Computed values

r2SCAN+rVV10 gives Ba₂CuAl [R3m] a computed band gap energy E_g of the free-standing monolayer of 0.00 eV.

HSE06 hybrid DFT predicts that Nb₃Br₇Cl [P3m1] has a computed band gap energy E_g of the free-standing monolayer of 1.20 eV.

HSE06 hybrid DFT gives C₂H₅ClN₆PbS [P2₁/c] a computed band gap energy E_g of the free-standing monolayer of 4.13 eV.

HSE06 hybrid DFT predicts that LiTcO₂F₄ [P-42₁m] has a computed band gap energy E_g of the free-standing monolayer of 4.22 eV.

HSE06 hybrid DFT gives ordered MnBr₁.₅Cl₀.₅ [C2/m] a computed band gap energy E_g of the free-standing monolayer of 4.15 eV.

HSE06 hybrid DFT predicts that selenium [C2/m] has a computed band gap energy E_g of the free-standing monolayer of 1.98 eV.

HSE06 hybrid DFT gives YS₂Br₂ [P-1] a computed band gap energy E_g of the free-standing monolayer of 2.44 eV.

r2SCAN+rVV10 gives TiP2Se6 [R3] a computed band gap energy E_g of the free-standing monolayer of 1.48 eV and a computed minimum direct band gap of the monolayer of 1.58 eV.

HSE06 hybrid DFT predicts that C2H7NaO4S2 [Pna21] has a computed band gap energy E_g of the free-standing monolayer of 5.56 eV.

HSE06 hybrid DFT gives NiCo₂O₆ [C2/m] a computed band gap energy E_g of the free-standing monolayer of 2.62 eV.

HSE06 hybrid DFT predicts that CdAt [P-3m1] has a computed band gap energy E_g of the free-standing monolayer of 2.40 eV.

r2SCAN+rVV10 predicts that In(TeO3)F [P21/c] has a computed band gap energy E_g of the free-standing monolayer of 4.21 eV, a computed minimum direct band gap of the monolayer of 4.23 eV and a computed monolayer bandgap with SOC of 4.18 eV.

HSE06 hybrid DFT predicts that CaMgPBr [R-3m] has a computed band gap energy E_g of the free-standing monolayer of 2.82 eV.

HSE06 hybrid DFT gives Mn₂Br₃F [C2/m] a computed band gap energy E_g of the free-standing monolayer of 4.40 eV.

r2SCAN+U+rVV10 predicts that Li₂MnBr₆ [P-31m] has a computed band gap energy E_g of the free-standing monolayer of 0.82 eV and a computed monolayer minimum same-spin direct bandgap of 0.94 eV.

HSE06 hybrid DFT predicts that C18H12F4MnN2O6 [P-1] has a computed band gap energy E_g of the free-standing monolayer of 2.39 eV.

HSE06 hybrid DFT gives AlPoBr [P21/c] a computed band gap energy E_g of the free-standing monolayer of 3.37 eV.

HSE06 hybrid DFT gives Sn2Se3S [Pm] a computed band gap energy E_g of the free-standing monolayer of 1.53 eV.

HSE06 hybrid DFT gives palladium dioxide [R-3m] a computed band gap energy E_g of the free-standing monolayer of 3.17 eV.

HSE06 hybrid DFT predicts that CaBiF6 [C2/m] has a computed band gap energy E_g of the free-standing monolayer of 1.29 eV.

HSE06 hybrid DFT predicts that AcIF2 [P-3m1] has a computed band gap energy E_g of the free-standing monolayer of 5.56 eV.

r2SCAN+rVV10 predicts that tantalum nickel sulfide [Cmcm] has a computed band gap energy E_g of the free-standing monolayer of 0.00 eV.

HSE06 hybrid DFT gives AsP3 [Pm] a computed band gap energy E_g of the free-standing monolayer of 1.50 eV.

HSE06 hybrid DFT predicts that InSbS₄ [P2/m] has a computed band gap energy E_g of the free-standing monolayer of 1.34 eV.

HSE06 hybrid DFT predicts that V₃SeBr₇ [Cm] has a computed band gap energy E_g of the free-standing monolayer of 2.20 eV.

r2SCAN+rVV10 gives InGaSeS₂ [Cmc2₁] a computed band gap energy E_g of the free-standing monolayer of 2.49 eV and a computed minimum direct band gap of the monolayer of 2.59 eV.

HSE06 hybrid DFT predicts that CoIrCl₆ [P1] has a computed band gap energy E_g of the free-standing monolayer of 1.19 eV.

HSE06 hybrid DFT predicts that VPS4 [P-1] has a computed band gap energy E_g of the free-standing monolayer of 2.65 eV.

HSE06 hybrid DFT gives AlPoCl [Pnnm] a computed band gap energy E_g of the free-standing monolayer of 3.27 eV.

HSE06 hybrid DFT predicts that FeSbO₂At [P2₁/m] has a computed band gap energy E_g of the free-standing monolayer of 2.10 eV.

r2SCAN+rVV10 gives BaAu₂Bi₄ [Cmmm] a computed band gap energy E_g of the free-standing monolayer of 0.00 eV.

r2SCAN+rVV10 predicts that BSe [P-3m1] has a computed band gap energy E_g of the free-standing monolayer of 3.24 eV and a computed minimum direct band gap of the monolayer of 3.65 eV.